Computed values

rev-vdW-DF2 predicts that H2_ad → 2 H_ad on Mo(321) with a preadsorbed C layer of 7.2 atoms nm⁻² (supercell area of 1.11 nm²) (remark: not checked against measurements; the surface itself rearranges) has a ΔE of reaction with adsorbates at infinite separation of -0.74 eV.

PBEsol + Boltzmann transport predicts that fcc iridium (110) surface with 15.1 oxygen atoms per square nanometer, deposited at random sites and annealed (arithmetic mean, n = 2 samples, simulation cell 125 Å² in area) (remark: the same calculation in r2SCAN missed its lab check) has a non-specularity 1 − p of electron scattering (0 if specular) of 0.908, a dρ/d(1/t) per surface in the thick-film limit, averaged over transport directions of 6.30 μΩ cm nm, a (ρ − ρ_bulk)·d per surface of a thick film, current parallel to [1-10] of 5.02 μΩ cm nm and a (ρ − ρ_bulk)·d per surface of a thick film, current parallel to [001] of 7.59 μΩ cm nm.

ωB97M-V/C-PCM//B3LYP-D4 predicts that Si–N bond cleavage in the silicon nitride cluster model Si(NH2)3-NHSiH3 by HF with acetic acid in aqueous solution (3 extra explicit H2O, [preassociated etchant] = 1 M, associative alternative to the lowest-energy path found) (remark: this method missed its lab check; ωB97M-V's Si-N barriers are far below those from measured etch rates) has a Gibbs energy of activation at 25 °C taken as the largest increase from the reactants or any preceding minimum of 56.1 kJ mol⁻¹.

r²SCAN-D4//ωB97X-D3(BJ) gives the SnI3⁻ + H dissociation channel of electron attachment to an isolated SnHI3 molecule (remark: not checked against measurements) a 0 K thermochemical threshold energy of -1.27 eV.